Simulation summary

r²SCAN+D3(BJ) run on BiSb3SeTe5 [#6] finished: mass per unit volume = 6.612 g cm⁻³, average nearest-neighbor distance = 2.991 Å, length of lattice vector a = 7.381 Å, unit cell dimension b = 4.263 Å, cell parameter along the c axis = 10.59 Å, β (conventional cell) = 103.3 deg
PET-MAD-S 1.6 (machine-learned potential) run on MgBe3H4F4 [C2] finished: Hill shear modulus = 10.92 GPa, polycrystalline Young's modulus (Hill) = 23.28 GPa, highest Γ-point phonon frequency of the simulation cell = 2044 cm^-1, ν_H = 0.066, polycrystalline P-wave velocity = 3.960 km/s, transverse acoustic velocity v_T in polycrystalline form = 2.699 km/s
GGA-PBEsol run on BeHPSr [#156] finished: E_f = -0.80 eV/atom
r²SCAN run on ordered W0.5Mo0.5Ru [#139] finished: V/N = 14.6 Å³/atom